{"formula": "C54-TiSi2", "xc": "the RPA on two polymorphs (on r²SCAN's orbitals)", "energy above the other structure by the RPA [meV per atom]": 6}